Computed values

Q: What does DFT (PBEsol) give for FeMnTi₂ (#123)?
A: The bulk modulus K is 199 GPa.

Q: What does HSE06 hybrid DFT give for MgCu2I4 (I-42m)?
A: The bulk modulus K is 20 GPa.